First-principles data

compound & symmetry & case & theory & remark & result \\
\hline
the reaction CH3C(C)OH* → CH3C(C)O* + H* on Rh(111) & - & - & harmonic transition-state theory on rev-vdW-DF2 & this method missed its lab check on barriers & lg(k$_{fwd}$/s⁻¹) at 200 °C 9.1; lg(k$_{fwd}$/s⁻¹) at 300 °C 9.9; lg(k$_{fwd}$/s⁻¹) at 400 °C 10.4; log10 of the reverse reaction rate per site in s⁻¹ at unit coverages and 300 °C 9.7 \\
scandium trialuminide (Al$_3$Sc) & - & open ledge with line direction [11-2] on the (111)-oriented surface, L12 structure, unreconstructed, one layer high, from the vicinal (243) surface with terraces 8.6 Å wide, lowest-energy edge termination in PBEsol at midway chemical potentials, whose least coordinated atom is Sc with 6 neighbours, with 0.33 more Sc atoms per period than the crystal and its terraces would have, mean over the Al atoms with 8 neighbours within 3.46 Å & DFT (PBEsol) & - & atomic shift from the bulk-truncated position perpendicular to the vicinal plane (positive toward the vacuum) 0.05 Å; mean bond-length relaxation (d − d$_{bulk}$)/d$_{bulk}$ 0.1 % \\
the gas-phase abstraction GeH4 + H → GeH3 + H2 & - & - & ωB97M-V//ωB97X-D3(BJ) & - & ratio of the Eckart tunneling-corrected to the uncorrected rate constant for the highest TS at 100 °C 1.4; ratio of the Eckart tunneling-corrected to the uncorrected rate constant for the highest TS at 200 °C 1.2; ratio of the Eckart tunneling-corrected to the uncorrected rate constant for the highest TS at 300 °C 1.2; ratio of the Eckart tunneling-corrected to the uncorrected rate constant for the highest TS at 400 °C 1.1 \\
SiCl4 adsorbed on Ni/Si-terminated NiSi(111) & - & - & r2SCAN+rVV10//rev-vdW-DF2 & the same calculation in rev-vdW-DF2 missed its lab check on binding energies & harmonic ΔG$_{ads}$ at 200 °C, 10 Pa 0.74 eV; harmonic ΔG$_{ads}$ at 300 °C, 10 Pa 0.97 eV; harmonic ΔG$_{ads}$ at 400 °C, 10 Pa 1.19 eV \\
amorphous InGaZnO4 (cooled at 270 K/ps) & - & Ga atom (bonded to 4 O at 1.80 to 1.91 Å), defect-free, quenched sample 2 & LAK on r2SCAN geometries & such values missed their lab check; a learned potential made the glass & ⁷¹Ga quadrupolar coupling constant C_Q 20.0 MHz \\
zinc-blende BP & F-43m & Ru on B's site, charge +1, no free-carrier scattering, 1e20 defects/cm³ & HSE06 (partly with r2SCAN force constants) + T-matrix and Boltzmann transport & the same calculation in r2SCAN missed its lab check on dopants that give free carriers; from a small supercell, whose images affect the defect strongly & mean phonon-defect scattering rate τ⁻¹ at 1.5 THz from the force-constant perturbation V$_K$ alone 0.029 ns⁻¹; mean phonon-defect scattering rate τ⁻¹ at 2 THz from the force-constant perturbation V$_K$ alone 0.093 ns⁻¹; mean phonon-defect scattering rate τ⁻¹ at 3 THz from the force-constant perturbation V$_K$ alone 0.50 ns⁻¹; mean phonon-defect scattering rate τ⁻¹ at 4 THz from the force-constant perturbation V$_K$ alone 1.8 ns⁻¹; mean phonon-defect scattering rate τ⁻¹ at 6 THz from the force-constant perturbation V$_K$ alone 76 ns⁻¹; mean phonon-defect scattering rate τ⁻¹ at 8 THz from the force-constant perturbation V$_K$ alone 120 ns⁻¹ \\
Si-doped t-Hf$_{0.5}$Zr$_{0.5}$O$_2$ (P42/nmc, 6.25% Si on cation sites) & - & in-plane lattice fixed to the polar phase's (111) plane at +3% biaxial strain, most stable orientation of this phase, one Hf$_{15}$Zr$_{15}$Si$_2$O$_{64}$ special quasirandom structure & DFT (PBEsol) & the same calculation in r2SCAN+rVV10 missed its lab check; the tetragonal cell is distorted, and is tetragonal only on average & E$_{rel}$ (reference: monoclinic film) -10.4 meV per formula unit \\
gaseous Al(C2H5)Cl2 & - & - & PBE0-D3(BJ) & - & electric dipole moment 2.18 D; HOMO energy level -8.32 eV; calculated HOMO-LUMO gap (E$_{LUMO}$ − E$_{HOMO}$) 7.40 eV; zero-point vibration energy 178.4 kJ mol⁻¹; S$_m$° (T = 298 K) 368 J/(mol K) \\
gallium phosphide (GaP) & F-43m & substitutional S on the P site at the (111) intrinsic stacking fault, in the q = +1 charge state & r2SCAN (VASP) & - & QTAIM charge of S in the site adjacent to the fault plane -0.9 e; minimum S–Ga separation for the site nearest the fault plane 2.458 Å; distance of the S atom from its nominal position when occupying the site nearest the fault plane 0.00 Å; net atomic charge of S from Bader analysis, far from the fault -0.9 e; shortest nearest-neighbour distance d(S–Ga) at a site remote from the fault 2.457 Å; S off-site displacement (far from the fault plane) 0.00 Å \\
tungstenite (tungsten disulfide) & P6$_3$/mmc & Er-on-W substitution (Er$_{W}$) & HSE06 hybrid DFT & a charge may not be stable; not checked against measurements; 4f levels left out & trap level E$_t$ − E$_v$ (3−/2−) 1.58 eV; trap depth E$_c$ − E$_t$ (3−/2−) 0.01 eV \\
MeNCH2 adsorbed on α-cristobalite SiO2(101) with 4.9 single silanols per nm² & - & adsorbed as the whole molecule, 0.61 per square nanometre & rev-vdW-DF2//r2SCAN+rVV10 & the same calculation in r2SCAN+rVV10 missed its lab check & adsorption energy, negative when adsorption is favourable -0.74 eV \\
pseudomorphic Rh on Pt(111) & - & 3 monolayers & r2SCAN+rVV10 & the slab's magnetism may be an artefact & work function (WF) 5.07 eV; shortest distance between the first layer and substrate Pt atoms 2.73 Å; Bader charge per atom in the first layer 0.09 e; size of the outermost atomic layer's Hirshfeld spin moment, per atom 0.28 Bohr magnetons; surface d-band center vs. E$_F$, top layer -1.74 eV \\
aqueous conversion of [Ge(C6H4O2)2(H2O)2] (octahedral, singlet, ligand bound by 4 phenolic O) to [Ge(C6H4O2)(C6H5O2)(OH)(H2O)] (trigonal bipyramidal, singlet, ligand bound by 3 phenolic O, protonated at phenolic O) & - & balanced by liquid water; ligand, in any protonation state: catecholate & PBE0-D3(BJ)/SMD//B3LYP-D4 with no outer waters & not checked against measurements & standard free energy change ΔG° at 25 °C 10.6 kJ mol⁻¹ \\
beta-silicon nitride & P6$_3$/m & Ti-H pair (Ti$_{Si}$–H$_{i}$), charge 0, spin 1/2, about Cs symmetry, nucleus: Si with 4 N at 1.67 to 1.78 Å, 2.81 Å from the atom with the most spin & PBEsol on HSE06 geometries & - & local spin population from Voronoi analysis 0.013 electrons \\
gas-phase reaction Si(NHiPr)(OMe)3 → SiH(OMe)3 + HN=CMe2 & - & - & r2SCAN-D4//PBE0-D3(BJ) & not checked against measurements & enthalpy change of the reaction at 298 K 154.1 kJ mol⁻¹ \\
fivefold site on the (100) surface of ScF$_3$ & - & reaction Sc* + 3 F* + HI(g) → Sc vacancy + ScF2I(g) + HF(g) at a top Sc atom (originally bonded to 5 F), periodic surface cell, 1.62 nm² in area & r2SCAN+rVV10 & this method missed its lab check on which materials etch; the vacancy's form may be peculiar to r2SCAN+rVV10 & ΔE$_{overall}$ per atom removed 5.57 eV \\
removal of one neutral OH fragment from the free GeF$_2$(OH)⁻ ion to leave GeF$_2$⁻ & - & - & ωB97M-V//ωB97X-D3(BJ) & not checked against measurements & dissociation energy D_0 4.50 eV \\
reaction Ru(acac)2(CO)2* → Ru(CH3C(O)CHC(CH2)O)(acac)(CO)2* + H* on Ru(0001) & - & acac: acetylacetonate & rev-vdW-DF2 & this method missed its lab check & activation energy (E$_a$) relative to the adsorbed reactant state 0.04 eV; saddle-point energy with respect to the gaseous reactant -2.84 eV \\
H$_3$PO$_4$ attack on SiH$_2$(NH$_2$)–NHSiH$_3$ (molecular model of hydrogen-rich SiN_x or polysilazane) in water with cleavage of the Si–N bond & - & 1 M etchant, 3 more waters treated explicitly, associative channel & ωB97M-V/C-PCM//B3LYP-D4 & this method missed its lab check; the change with temperature is unreliable; probably overstates the barrier, as another protonated group would leave first; ωB97M-V's Si-N barriers are far below those from measured etch rates & per-bond log10 TST rate (rate in s⁻¹) for 1 M etchant at T = 80 °C 6.0; per-bond log10 TST rate (rate in s⁻¹) for 1 M etchant at T = 160 °C 7.2 \\
rearranged form of amorphous Al2O3 with F, after replacing 2.7 O per nm² by 2 F each & - & removal of one surface atom as AlF3(g), 1.11 nm² cell & rev-vdW-DF2//r2SCAN+rVV10 & not checked against measurements; an upper bound; one patch of a glass that a learned potential made & removal energy at the easiest site found, with any ligands taken from the surface 2.49 eV \\
gaseous MoCpCl(CO) & - & name: carbonylchloro(cyclopentadienyl)molybdenum & ωB97M-V//ωB97X-D3(BJ) & a ground state's spin is unsure & ΔE for cation relaxation from the neutral equilibrium structure -0.48 eV \\
Gd,Nb:HfO$_2$, orthorhombic Pbcn, 6.25% Gd + 6.25% Nb on cation sites & - & cell and ions relaxed to zero stress, single Hf$_{28}$Gd$_2$Nb$_2$O$_{64}$ SQS cell & r2SCAN+rVV10 & not checked against measurements & total energy relative to the ferroelectric orthorhombic phase (Pca21) 62.8 meV per formula unit \\
bare Pt(111) slab & - & reaction [C4H9S]* + HfCl4 → Cl* + [C4H9S]HfCl3 at a full inhibitor layer of butanethiol (bound by BuSH → C4H9S* + ½ H2; 5.4 per nm²), less one molecule per cell,, 1.67 nm² of surface per supercell & r2SCAN+rVV10 & not checked against measurements & overall reaction energy, separated reactants to separated products 1.20 eV \\
N$_2$H$_4$ adsorbed on freestanding graphene & - & adsorbed as the whole molecule, 0.77 per square nanometre & RPBE-D3//r2SCAN+rVV10 & - & adsorption energy, negative when adsorption is favourable -0.23 eV \\
hexagonal gallium nitride & - & Fe-vacancy pair (Fe$_{Ga}$–V$_{Ga}$), charge -3, spin 5/2, about C1 symmetry, nucleus: N with 1 Fe at 1.83 Å and 2 Ga at 1.85 to 1.86 Å, 1.83 Å from the atom with the most spin & HSE06 hybrid DFT & - & p-orbital spin population in the atom's PAW sphere 0.219 electrons \\
gas-phase ligand exchange between In(CH$_3$)$_3$ and Al(C$_2$H$_5$)$_3$ to form In(C$_2$H$_5$)(CH$_3$)$_2$ and Al(C$_2$H$_5$)$_2$(CH$_3$) & - & - & ωB97M-V//ωB97X-D3(BJ) & not checked against measurements & ΔH of reaction at 298 K -2.0 kJ mol⁻¹; Δ$_r$G(100 °C, 1 bar) -7.0 kJ mol⁻¹; Δ$_r$G(200 °C, 1 bar) -8.5 kJ mol⁻¹; Δ$_r$G(300 °C, 1 bar) -9.9 kJ mol⁻¹; Δ$_r$G(400 °C, 1 bar) -11.4 kJ mol⁻¹ \\
phosphorus at a Σ5 coincidence-site-lattice symmetric tilt boundary in fcc Cu, (310) plane and [001] tilt axis & - & substitutional at Cu site, 2.47 solute atoms/nm² & r2SCAN meta-GGA & - & d$_{min}$(P-Cu) 2.24 Å; P solute Bader net charge -0.56 e; expansion normal to the boundary relative to the clean boundary -0.01 Å \\
gas-phase dissociative ionization e⁻ + ZnCl(NMe2) → Zn(NMe2)⁺ + Cl + 2 e⁻ & - & - & r2SCAN-D4//ωB97X-D3(BJ) & not checked against measurements & reaction threshold energy from thermochemistry at 0 K 11.70 eV \\
zinc replacing one molybdenum atom 2.4 Å beneath the silicon-terminated (10-11) face of hexagonal MoSi$_2$ & - & - & BEEF-vdW on rescaled rev-vdW-DF2 geometries & the same calculation in rev-vdW-DF2 missed its lab check on pure metals; metastable, as a structure with a displaced host atom lies lower & Zn-for-Mo substitution energy vs. solid zinc and molybdenum 2.87 eV; energy of segregation from the corresponding site 4.6 Å deep to this site (negative if favorable) -0.59 eV \\
T-phase (P42/nmc) ZrO$_2$ (101) film with 5 layers of metal ions and vacuum on both sides & - & indexed with a = 3.6 Å, b = 3.6 Å, c = 5.2 Å, O adatoms in a peroxo configuration, 1 per 45 Å² cell on each face & r2SCAN+rVV10 & not checked against measurements & effective co-ordination number of cation layer 1, counting inwards from each face and averaging the two 6.1; effective co-ordination number of cation layer 2, counting inwards from each face and averaging the two 6.9; effective co-ordination number of cation layer 3, counting inwards from each face and averaging the two 6.9 \\
2H-molybdenum disulfide & - & Nb-on-Mo substitution (Nb$_{Mo}$) & HSE06 hybrid DFT & this method missed its lab check & highest stable charge state 0.00 e; lowest value of q among the stable charge states -1 e \\
Zn(CF$_3$)⁻ + H dissociation channel of electron attachment to an isolated ZnH(CF$_3$) molecule & - & - & PBE0-D3(BJ)//ωB97X-D3(BJ) & not checked against measurements & reaction threshold energy from thermochemistry at 0 K 1.55 eV \\